Computed values

r2SCAN+U run on nickel orthotitanate (Ni2TiO4) (No. 227) finished: maximum magnetic moment on an individual atom = 1.69 μ_B, spontaneous magnetization = 0.64 T, energy of the lowest non-ferromagnetic order relative to the ferromagnetic state = 1 meV per magnetic atom
r2SCAN+rVV10, without spin-orbit coupling, averaged at 300 K, over all directions run on Cs4AuI3 (No. 123) finished: direction-averaged hole mass = 1.76 mₑ
hybrid DFT (HSE06) run on La2HfO5 (C2/c) finished: total magnetic moment per atom = 0.00 μ_B/atom
DFT (r2SCAN) run on Ti2TaW2C5 (No. 166) finished: crystallographic density Dx = 10.99 g/cc, E_coh = 7.57 eV/atom, density of states at the Fermi level = 0.244 per eV per atom